Computed values

C in Fd-3m, interstitial Mo, neutral, 1e20 defects/cm³ by HSE06 (partly with r²SCAN force constants) + T-matrix and Boltzmann transport (remark: the same calculation in r2SCAN missed its lab check; from a small supercell, whose images affect the defect strongly) -> mean phonon-defect scattering rate (4 THz) 5.2 ns⁻¹, mean phonon-defect scattering rate (6 THz) 110 ns⁻¹, mean phonon-defect scattering rate (8 THz) 670 ns⁻¹, mean phonon-defect scattering rate (12 THz) 99 ns⁻¹, mean phonon-defect scattering rate (16 THz) 180 ns⁻¹, mean phonon-defect scattering rate (24 THz) 170 ns⁻¹